Compound & Symmetry & Functional & Result \\
\hline
monoclinic CsCO₂F & P2₁/m & r²SCAN+SOC & spin splitting ΔE_VB 0.00 meV; linear-in-k valence-band spin-splitting parameter 0.00 eV Å; conduction band spin-splitting energy 0.00 meV; spin-splitting strength α in the conduction band 0.00 eV Å \\
cubic Fr₂LiAcCl₆ & Fm3̄m & r²SCAN+SOC & spin splitting ΔE_VB 0.00 meV; linear-in-k valence-band spin-splitting parameter 0.00 eV Å; conduction band spin-splitting energy 0.00 meV; spin-splitting strength α in the conduction band 0.00 eV Å \\
triclinic C₁₆H₂₈N₆O₁₆U₂ & P1̄ & r²SCAN+SOC & spin splitting ΔE_VB 0.00 meV; linear-in-k valence-band spin-splitting parameter 0.00 eV Å; conduction band spin-splitting energy 0.00 meV; spin-splitting strength α in the conduction band 0.00 eV Å \\
CdS & P42/mnm & r²SCAN+SOC & spin splitting ΔE_VB 0.00 meV; linear-in-k valence-band spin-splitting parameter 0.00 eV Å; conduction band spin-splitting energy 0.00 meV; spin-splitting strength α in the conduction band 0.00 eV Å \\
monoclinic C₇H₆CdN₄S₂ & P2₁/c & r²SCAN+SOC & spin splitting ΔE_VB 0.00 meV; linear-in-k valence-band spin-splitting parameter 0.00 eV Å; conduction band spin-splitting energy 0.00 meV; spin-splitting strength α in the conduction band 0.00 eV Å \\
tetragonal CsAs₄F₁₃ & I4̄ & r²SCAN+SOC & spin splitting ΔE_VB 0.00 meV; conduction band spin-splitting energy 0.00 meV \\
trigonal HgSiAsH & P3m1 & r²SCAN+SOC & spin splitting ΔE_VB 1 meV; conduction band spin-splitting energy 0.00 meV; spin-splitting strength α in the conduction band 0.09 eV Å \\
monoclinic CaAsSe₃ & P2₁/c & r²SCAN+SOC & spin splitting ΔE_VB 0.00 meV; linear-in-k valence-band spin-splitting parameter 0.00 eV Å; conduction band spin-splitting energy 0.00 meV; spin-splitting strength α in the conduction band 0.00 eV Å \\
monoclinic ordered GeTe₀.₇₅Se₀.₂₅ & P2/c & r²SCAN+SOC & spin splitting ΔE_VB 0.00 meV; linear-in-k valence-band spin-splitting parameter 0.00 eV Å; conduction band spin-splitting energy 0.00 meV; spin-splitting strength α in the conduction band 0.00 eV Å \\
monoclinic BaZrGeO₅ & C2/c & r²SCAN+SOC & spin splitting ΔE_VB 0.00 meV; linear-in-k valence-band spin-splitting parameter 0.00 eV Å; conduction band spin-splitting energy 0.00 meV; spin-splitting strength α in the conduction band 0.00 eV Å \\
C11H13NO & P21 & r²SCAN+SOC & spin splitting ΔE_VB 0.00 meV; conduction band spin-splitting energy 0.00 meV \\
cubic Fr₂LiSbCl₆ & Fm3̄m & r²SCAN+SOC & spin splitting ΔE_VB 0.00 meV; linear-in-k valence-band spin-splitting parameter 0.00 eV Å; conduction band spin-splitting energy 0.00 meV; spin-splitting strength α in the conduction band 0.00 eV Å \\
triclinic C₂₂H₃₀N₄O₆ & P1̄ & r²SCAN+SOC & spin splitting ΔE_VB 0.00 meV; linear-in-k valence-band spin-splitting parameter 0.00 eV Å; conduction band spin-splitting energy 0.00 meV; spin-splitting strength α in the conduction band 0.00 eV Å \\
C16H40As2N2Se6 & P-1 & r²SCAN+SOC & spin splitting ΔE_VB 0.00 meV; linear-in-k valence-band spin-splitting parameter 0.00 eV Å; conduction band spin-splitting energy 0.00 meV; spin-splitting strength α in the conduction band 0.00 eV Å \\
Ca5Si2N6 & C2/c & r²SCAN+SOC & spin splitting ΔE_VB 0.00 meV; linear-in-k valence-band spin-splitting parameter 0.00 eV Å; conduction band spin-splitting energy 0.00 meV; spin-splitting strength α in the conduction band 0.00 eV Å \\
triclinic C₂₄H₁₂B₂N₄O₄ & P1̄ & r²SCAN+SOC & spin splitting ΔE_VB 0.00 meV; linear-in-k valence-band spin-splitting parameter 0.00 eV Å; conduction band spin-splitting energy 0.00 meV; spin-splitting strength α in the conduction band 0.00 eV Å \\
rhombohedral PbPtF₆ & R3̄m & r²SCAN+SOC & spin splitting ΔE_VB 0.00 meV; linear-in-k valence-band spin-splitting parameter 0.00 eV Å; conduction band spin-splitting energy 0.00 meV; spin-splitting strength α in the conduction band 0.00 eV Å \\
cubic LiGaRh₄O₈ & F4̄3m & r²SCAN+SOC & spin splitting ΔE_VB 0.00 meV; conduction band spin-splitting energy 0.00 meV \\
cubic Cs₂B₁₂Cl₁₂ & Fm3̄ & r²SCAN+SOC & spin splitting ΔE_VB 0.00 meV; linear-in-k valence-band spin-splitting parameter 0.00 eV Å; conduction band spin-splitting energy 0.00 meV; spin-splitting strength α in the conduction band 0.00 eV Å \\
triclinic Na₂VOF₅ & P1 & r²SCAN+SOC & spin splitting ΔE_VB 2 meV; conduction band spin-splitting energy 0.00 meV \\
rhombohedral ordered Bi₂Te₁.₅Se₁.₅ & R3m & r²SCAN+SOC & spin splitting ΔE_VB 22 meV; conduction band spin-splitting energy 130 meV; spin-splitting strength α in the conduction band 1.8 eV Å \\
tetragonal Rb₂TeBr₆ & - & r²SCAN+SOC & spin splitting ΔE_VB 0.00 meV; linear-in-k valence-band spin-splitting parameter 0.00 eV Å; conduction band spin-splitting energy 0.00 meV; spin-splitting strength α in the conduction band 0.00 eV Å \\
monoclinic SbP₅ & Cm & r²SCAN+SOC & spin splitting ΔE_VB 34 meV; conduction band spin-splitting energy 3 meV; spin-splitting strength α in the conduction band 0.15 eV Å \\
Na2SiS3 & P21/c & r²SCAN+SOC & spin splitting ΔE_VB 0.00 meV; linear-in-k valence-band spin-splitting parameter 0.00 eV Å; conduction band spin-splitting energy 0.00 meV; spin-splitting strength α in the conduction band 0.00 eV Å \\